First-principles data

According to transition-state theory on optB88-vdW//r²SCAN+rVV10, the reaction Hf(NEtMe)4 → HfC12H32N4(H)* (in which the surface's O-H bond parts, with what it took from the surface in brackets; Hf(NEtMe)4 = tetrakis(ethylmethylamido)hafnium) at a full inhibitor layer of butylphosphonic acid (bound by BuPO3H2 + OH* → PC4H10O3* + H2O; 3.3 per nm²), less one molecule per cell, on amorphous HfO₂ surface with an OH density of 6.7 nm⁻² (surface cell area 1.19 nm², p = 10 Pa) (remark: not checked against measurements; from a constrained structure, not a true saddle; one patch of a glass that a learned potential made; with estimated vibrations) has a Arrhenius activation energy of the reaction from the adsorbed state (250 °C) of 0.01 eV, a log10 of the rate constant of the reaction from the adsorbed state in s⁻¹ (250 °C) of 9.3, a log10 of the reverse rate constant in s⁻¹ (250 °C) of 7.5 and a log10 of the forward rate per site in s⁻¹, ignoring the reverse reaction (250 °C) of 4.1.
According to r²SCAN+rVV10//rev-vdW-DF2, SiH₃SiH₂ adsorbed on Si-terminated IrSi(011) (axes b < a < c) (remark: the same calculation in rev-vdW-DF2 missed its lab check; an adsorbate has partly split) has a formation energy (against SiH4(g) and H2(g)) of -2.38 eV.
According to transition-state theory on rev-vdW-DF2//r²SCAN+rVV10, the reaction [C2H3O2]* + TiCl4 → Cl* + [C2H3O2]TiCl3* at a full inhibitor layer of acetic acid (bound by AcOH → C2H3O2* + ½ H2; 7.6 per nm²) on bare Ru(0001) (1.57 nm² cell, gas at 10 Pa) (remark: not checked against measurements; the adsorbed precursor is ionized, so this holds only at about one per cell; with estimated vibrations) has a Arrhenius activation energy of the reaction from the adsorbed state (250 °C) of 2.05 eV and a log10 of the rate constant of the reaction from the adsorbed state in s⁻¹ (250 °C) of -8.0.
According to PBE0-D3(BJ), the gas-phase reaction SiH3(NEtMe) → SiH2(NEtMe) + H has a Si-H distance to the leaving ligand in the reactant of 1.496 Å, a total Wiberg-Mayer bond order to the leaving ligand of 0.89, a relaxed force constant of the bond that breaks of 265 N/m, a Bader charge on the leaving ligand in the reactant of -0.69 e and an electronic dissociation energy to unrelaxed fragments of 370 kJ/mol.